First-principles data

Crystal; Method; Static permittivity
monoclinic Al2SrO4; r²SCAN+D3(BJ); 9